DFT results

When CCuNSe (P63mc) is calculated with r2SCAN, of the electrons alone, the refractive index is 2.133 and the birefringence is 0.437. We ran r2SCAN, of the electrons alone, at long wavelengths on O5V2 (P4/n) and found that its refractive index is 2.318 and its birefringence is 0.511. Experiment gives O5V2 (Pmmn) a refractive index of 2.42.